Formula	Space group	System	Functional	Average bond length from Pt to its 11 closest atoms [Å]
Hf2 Pt3 Rh3 Zr4	Pmmn, #59	2:2 superlattice	r2SCAN meta-GGA	2.956